Calculated properties

1. MgHg2Zn2Te5 (Imm2): DFT-HSE06 calculated smallest direct gap 1.115 eV
2. RbCrI3 (P-1, No. 2), neutral V_Rb defect, 30-atom host supercell: DFT-PBEsol mean outward shift of the defect site's first shell of neighbours 0.046 Å, largest shift of a host atom 0.099 Å